Simulation summary

NiAs-type chromium monotelluride, (101̄0) facet, 10.5-Å-thick slab; revPBE; work function 4.29 eV
MnFe, thin film exposing the (101) face, ~8 Å slab cut parallel to {111} of the cubic parent structure, with Co occupying the outermost Mn sites; DFT (PBEsol) (remark: doubtful: the cells may be in different spin or electronic states, so their differences needn't come from the stated change); density of states within about 0.2 eV of the Fermi level 1.392 states/eV per atom
GeSi₂N₄ in No. 6, neutral Va_Ge defect (site 2 of 2), 28-atom supercell; DFT (PBEsol); mean outward shift of the defect site's first shell of neighbours -0.010 Å; largest shift of a host atom 0.226 Å
lithium selenide (Li₂Se) in No. 71, neutral Fᵢ defect, Li-rich chemical potentials, 24 atoms per supercell, biaxial ε_∥ = +0.5% in (110); DFT (PBE); formation energy -1.82 eV